First-principles data

Task: estimate the MACE-MPA-0 (machine-learned potential) result for Cu$_\text{Ir}$ (site 1 of 3) in Ge$_3$Ir$_4$La$_2$Ti (No. 21) (1 out of 12).
Answer: substitution energy 1.00 eV

Task: estimate the MACE-MPA-0 (machine-learned potential) result for Cr$_\text{V}$ (14-fold site) in V$_8$W (No. 139) (1 out of 24).
Answer: substitution energy -0.09 eV